We ran LDA on a (010) film of Ru₂PtGa₃ (around 13 Å thick, {110} surface in the parent cubic setting, substitutional Fe on the outermost Ru sites) and found that its net spin moment is 0.33 Bohr magnetons per atom. We ran PBEsol+D3(BJ) on the (010) surface of HgZn3Te4 (Cm) (6.5 Å film) and found that its E_vac − E_VBM is 5.22 eV. We ran PET-OMat-S (machine-learned potential) on Nb₃MoIr₆Co₆ (Imm2) and found that its atomic volume is 13.7 A^3/atom. We ran HSE06 on a substitutional P impurity at the Ge site (site 3 of 5) in SnGe₅Si₈ (Imm2) (1 in every 10 substituted) and found that its computed energy gap between occupied and unoccupied states is 0.000 eV. We ran r2SCAN on As substituting for P (site 1 of 6) in InAlP2 (Cm) (1 in 18) and found that its unit cell dimension a is 17.58 Å, its lattice constant b is 4.025 Å, its lattice parameter c is 8.053 Å, its average bond length at the dopant site (4 nearest neighbors) is 2.578 Å and its change in average atomic volume is 0.545 %. When HfTiN₂O (I4mm) is calculated with HSE06, the computed largest Eg near the Fermi energy is 2.136 eV and the computed energy gap between occupied and unoccupied states is 2.136 eV. We ran HSE06 on the AlBAs₂(112̄0) surface (R3m) (9.2 Å slab) and found that its CBM depth below vacuum is 4.33 eV. When a substitutional Se impurity at the Ta site in double perovskite Sr₂AlTaO₆ (1 in every 4 substituted) is calculated with DD-r²SCANH, the computed largest Eg near the Fermi energy is 2.297 eV, the computed energy gap between occupied and unoccupied states is 2.131 eV, the total spin magnetic moment of the cell is 1 Bohr magnetons and the largest atomic spin magnetic moment is 0.175 Bohr magnetons. When MgLaCd (Cmcm) is calculated with PET-OMat-S (machine-learned potential), the θD^el is 187.6 K. When a neutral Ta-on-Pd antisite in Ta2PdSe6 (C2/m) (45-atom cell) is calculated with r²SCAN+rVV10, the avg. 1NN radial relaxation around the defect (+ outward, − inward) is 0.070 Å and the maximum host-atom displacement is 0.333 Å. When a substitutional Ta impurity at the Ti site (site 1 of 3) in ZrTi₃Pt₄Si₄ (Pm) (1 in every 6 substituted) is calculated with r2SCAN, the energy of substitution is 0.89 eV. When NbO (Pm-3m) is calculated with PBEsol+U, the density of states N(E) averaged over approximately EF ± 0.4 eV is 0.408 states/eV per atom.